Computed values

a polar o-phase (Pca21) ZrO2 (101) film with 8 layers of metal ions and vacuum on both sides (polarized along c, with NH2⁻ and H⁺ bound to the positive and negative surfaces respectively, each at a coverage of 1 per 37 Å²) was studied in PBEsol on r2SCAN+rVV10 geometries (remark: not checked against measurements; sensitive to the arrangement of H), where its vacuum-level shift on going from the negatively to the positively polarised face equals 0.13 eV.

a polar o-phase (Pca21) Hf0.5Zr0.5O2 (100) film with 6 layers of metal ions and vacuum on both sides (polar axis along c, alternating Hf and Zr planes, 2 NH3 adsorbed per 26 Å² surface cell on each side) was studied in r2SCAN on r2SCAN+rVV10 geometries (remark: not checked against measurements; sensitive to the arrangement of H), where its vacuum-level shift on going from the negatively to the positively polarised face equals -0.71 eV.

Within r2SCAN+rVV10, a free-standing (011) film of 8 cation layers cut from polar orthorhombic (Pca21) HfO2 (polar axis c, with 2 × (OH⁻ added on the positive face and H⁺ added on the negative face) per 37 Å² cell) (remark: not checked against measurements; it may have no barrier to the lower form; sensitive to the arrangement of H; only metastable) is found to have a vacuum-level shift on going from the negatively to the positively polarised face of 0.70 eV.